Simulation summary

[r²SCAN] amorphous InGaZnO4 of low density (5.53 g/cm³), Zn atom (bonded to 4 O; 3.97 Å from the defect) at an O vacancy (charge 0; the missing O was bonded to 1 In, 2 Ga and 1 Zn; nearest metals Zn at 1.5 Å, Ga at 1.7 Å, Ga at 2.3 Å, In at 2.4 Å and Ga at 3.7 Å) (remark: such values missed their lab check; a learned potential made the glass): quadrupole coupling C_Q of ⁶⁷Zn = 24.3 MHz, field-gradient asymmetry η = 0.52